{"formula": "bare Mo(110)", "case": "reaction Ru(EtCp)2 → C14H17Ru* + H* (by C-H scission; Ru(EtCp)2 = bis(ethylcyclopentadienyl)ruthenium) at a full inhibitor layer of acetylacetone (enol) (bound by Hacac → C5H7O2* + ½ H2; 3.3 per nm²), less one molecule per cell,, 1.54 nm² cell", "xc": "r2SCAN+rVV10", "remark": "an unconfirmed saddle", "net Bader charge of the reacting Mo atom at the TS [e]": 0.46, "net Bader charge of the reacting C atom at the TS [e]": -0.33, "net Bader charge of the reacting H atom at the TS [e]": -0.21}
{"formula": "clean (110) facet of W", "case": "reaction MoCl5 → MoCl4* + Cl* at a full inhibitor layer of butylamine (bound by BuNH2 → C4H10N* + ½ H2; 6.1 per nm²), less one molecule per cell,, 1.48 nm² surface unit cell", "xc": "r2SCAN+rVV10", "remark": "other bonds change too; the inhibitors move aside, over an unknown barrier", "net Bader charge of the reacting Mo atom at the TS [e]": 0.94, "net Bader charge of the reacting Cl atom at the TS [e]": -0.63}